DFT results

[r2SCAN+rVV10] 3-atom Ru cluster on the bare GaAs(110) surface, lowest-energy structure found, surface reactions included (remark: this method missed its lab check; an atom lies within the surface; it reacts with the surface, and a lower structure may well be missing): average adatom–adatom binding energy per atom of the cluster, isolated-adatom reference (positive = attractive) = 1.08 eV, per-atom energy with the bulk metal as zero = 1.40 eV, cohesive energy per atom of the adsorbed cluster, including its bonding to the surface, vs. free atoms (positive = bound) = 5.27 eV
[r2SCAN+rVV10] AlMe2Cl on the (110) face of bare RuAl, not dissociated, surface concentration 1.00E14 cm-2 (remark: at best metastable, as a reacted form is lower in r2SCAN+rVV10): energy cost of deforming the surface to its adsorbed geometry = 0.27 eV, adsorbate deformation energy = 1.42 eV, interaction energy of the deformed adsorbate and surface = -3.90 eV, nonlocal dispersion contribution to the adsorption energy = -0.47 eV
[r2SCAN] diamond cubic Si (Fd-3m), Ta on Si's site, charge +1, Ta relaxed off the site: tantalum–silicon separation (3 closest Si atoms neighbouring Ta or its initial position) = 2.46 Å, Ta–Si stretching force constant for the 3 nearest Si atoms among the neighbors of Ta and of its initial site = 11.0 eV/Å², interatomic distance between Ta and the 4th nearest of the silicon atoms neighboring it or its starting position = 2.74 Å, Ta–Si stretching force constant for the 4th nearest Si among the neighbors of Ta and of its initial site = 3.5 eV/Å²
[r2SCAN] amorphous In-Ga-Zn-O (In:Ga:Zn = 1:2:1), Ga atom (neighbours O at 1.83, 1.84, 1.93, 1.96 and 2.20 Å; nearest metal Ga at 3.01 Å; 2.26 Å from the defect) at interstitial H (charge +1; as a hydroxyl; nearest metals Ga at 2.3 Å, Zn at 2.4 Å, Ga at 2.5 Å, Zn at 2.7 Å and Ga at 2.9 Å) (remark: such values missed their lab check; a learned potential made the glass): ⁷¹Ga quadrupole coupling C_Q (eQV_zz/h) = -11.7 MHz, EFG asymmetry parameter η = 0.83
[r2SCAN] bixbyite In2O3, vacancy-assisted diffusion of substitutional Si on In sites, path: the lowest for long-range travel, charge -2 (remark: a rival form or path lies close; not checked against measurements): lowest eigenvalue of the saddle-point elastic dipole tensor relative to the orientation-averaged ground state (positive for lattice expansion) = -17.5 eV, intermediate principal value of the saddle-point elastic dipole tensor relative to the orientation-averaged ground state (positive = expansive) = -11.4 eV, ΔP_max, largest principal elastic dipole of the transition state after subtracting the orientation-averaged ground-state dipole (positive for dilatation of the crystal) = -4.8 eV
[PBE0-D3(BJ)//ωB97X-D3(BJ)] gas-phase dissociative ionization e⁻ + GaCl2(NMe2) → GaCl(NMe2) + Cl⁺ + 2 e⁻ (remark: not checked against measurements): thermochemical threshold at 0 K = 17.27 eV
[r2SCAN on r2SCAN+rVV10 geometries] borosilicate glass with an atomic ratio B:Si = 4:15 (modeled as Si30B8O72), reaction Si-O + H2O → Si-OH + H-O of one molecule with one Si-O bond, one representative site, d(Si–O) = 1.62 Å, ∠Si–O–Si = 136°, attacked Si bound to 4 O, leaving O to 2 Si (remark: the same calculation in r2SCAN+rVV10 missed its lab check on reaction energies; the glass is a bond-switching model): overall reaction energy from the free gas molecule and guest-free glass to the product (negative if downhill) = 0.46 eV
[PBEsol on HSE06 geometries] 4H-SiC (P63mc), interstitial H next to interstitial N, 4H polytype, charge +1, spin 1/2, about Cs symmetry, nucleus: C with 4 Si at 1.85 to 1.91 Å, 3.73 Å from the atom with the most spin, mean of 2 alike: isotropic HFCC for ¹³C = 14.5 MHz, anisotropic ¹³C HFC A_aniso (A∥ = A_iso + 2A_aniso) = 5.32 MHz, Voronoi spin population of the atom = 0.050 electrons
[LAK on r2SCAN geometries] amorphous In-Zn oxide (In:Zn = 1:2), O atom (bonded to 4 In at 2.11 to 2.32 Å), defect-free, quenched sample 1 (remark: such values missed their lab check; a learned potential made the glass): ¹⁷O QCC (C_Q) = -1.91 MHz
[PBEsol] clean (0001) surface of ruthenium, band of the antisymmetric deformation of CH3 bonded to C (2 modes per cell) at the reacting site before the step Et* + H* → C2H6 (earlier: C2H6 dissociates at a bond to H), lateral cell size 1.0 nm² (remark: such values missed their lab check in r2SCAN+rVV10): intensity-weighted band centre (harmonic) = 1393 cm⁻¹
[r2SCAN+rVV10] amorphous SiOCN with 11% H (modelled as Si40O40N18C10H14), reaction Si-C + H2O → Si-OH + H-C of one molecule with one Si-C bond, at one 1.98 Å bond picked for a low transition state, with the attacked Si bonded to 3 O and 1 C, and the leaving C to 2 H and 2 Si at angles of 101°, 102° and 140° to the bond (remark: this method missed its lab check on reaction energies; the glass is a bond-switching model): overall reaction energy from the free gas molecule and guest-free glass to the product (negative if downhill) = -3.13 eV
[ωB97M-V/SMD//B3LYP-D4] the first intermediate in the aqueous cleavage of the B-N bond of B(OH)2-NHSiH3 (a cluster model of SiBN) by water, 3 further explicit waters, in pure water, associative path; at this point: adduct: WBI of the B–N bond to the leaving group = 0.84, IAO atomic charge at the B centre = 0.85 e, IAO partial charge of the leaving nitrogen atom = -1.04 e